CrTi3S8 (space group R-3m) was studied in r2SCAN+rVV10, where its resistivity × MFP, worst axis equals 99.0 ×10⁻¹⁶ Ω m².
palladium dioxide (space group Cmce) was studied in r2SCAN+rVV10 (remark: elastically unstable), where its mass density equals 6.65 g/cm³. Measurements on PdO2 (rutile, P42/mnm) find a density of 7.44 g/cm³ (powder, pycnometric).